Simulation summary

1. gas-phase fragmentation [SbBr2(NH2)]⁺ → [SbBr2]⁺ + NH2: ωB97M-V//ωB97X-D3(BJ) (remark: not checked against measurements) dissociation energy at 0 K 1.71 eV
2. RhSe2 [Pnma], r2SCAN structure, axes b < c < a: PBEsol + Boltzmann transport with a constant mean free path (remark: not checked against measurements; it has a gap, or nearly one, in some functional, so may be no metal) transverse orbital magnetoresistance Δρ/ρ (averaged over three axes, with field times mean free path at 100 T nm) 1.7 %, transverse orbital magnetoresistance Δρ/ρ (averaged over three axes, with field times mean free path at 1000 T nm) 62 %, longitudinal orbital magnetoresistance Δρ/ρ (averaged over three axes, with field times mean free path at 100 T nm) 0.62 %, longitudinal orbital magnetoresistance Δρ/ρ (averaged over three axes, with field times mean free path at 1000 T nm) 11 %
3. InGaZnO4 [P2/m], Al on Zn's site next to Li on Zn's site, with its cations ordered, in its lowest form at each charge: DD-r2SCAN (remark: not checked against measurements) relaxation volume (charge 0) -7.8 Å³, slope of the formation energy with tensile biaxial strain in the (001) plane (charge 0) 71 meV/%, slope of the formation energy with tensile strain under uniaxial stress along [100] (charge 0) 27 meV/%
4. bare TiN(100) versus amorphous Si3N4 with 4.3 NH2 and 4.3 NH per nm², initial uptake of bis(ethylcyclopentadienyl)ruthenium after the inhibitor acetic acid (100 Pa; a layer with a one-molecule gap in each cell wherever it stays), precursor at 10 Pa: transition-state theory on optB88-vdW//r2SCAN+rVV10 (no better than guessing on published processes) (remark: r2SCAN+rVV10 missed its lab check on sticking probabilities; first steps on ideal surfaces, not a film's selectivity; one patch of a glass that a learned potential made; the slab has a lower form; this approach missed its lab check on selectivity; uptake on Si3N4 is rough; uptake on TiN(100) is rough) log10 of the uptake rate on TiN(100) over that on Si3N4 (250 °C) 15.6, log10 of the uptake rate on TiN(100) over that on Si3N4 (350 °C) 13.2
5. aluminium arsenide (AlAs) [F-43m], shear displacement of 1/2[1-10] across the (111) slip plane, in the glide set: r²SCAN (remark: not checked against measurements) unstable stacking fault energy (also relaxed sideways) 1344 mJ/m², fraction of the slip at the energy's maximum (also relaxed sideways) 0.25
6. dissociation of adsorbed SiCl3OC(CH3)(CHC(CH3)(O)) into adsorbed SiCl2OC(CH3)(CHC(CH3)(O)) and an adsorbed Cl atom on the Si-terminated (111) surface of NiSi2: harmonic transition-state theory on RPBE//rev-vdW-DF2 (remark: a lower, chelated state may have been missed) log10 of the forward rate constant in s⁻¹ (200 °C) -0.1, log10 of the forward rate constant in s⁻¹ (300 °C) 2.1, log10 of the forward rate constant in s⁻¹ (400 °C) 3.7
7. gas-phase reaction Al(CH3)BrCl → AlBrCl + CH3: CCSD(T)//PBE0-D3(BJ) (remark: not checked against measurements) reaction enthalpy at 298 K 345.4 kJ/mol
8. amorphous Ta2O5 with 4.7 OH per nm², H2 adsorbed on a full inhibitor layer of butylphosphonic acid (bound by BuPO3H2 + OH* → PC4H10O3* + H2O; 4.7 per nm²), 1.27 nm² cell: r2SCAN+rVV10 (remark: one patch of a glass that a learned potential made; the reference surface relaxed to a lower form; the slab has a lower form) shortest distance from the molecule's H to the surface's O 2.50 Å, net Bader charge of the adsorbed molecule 0.00 e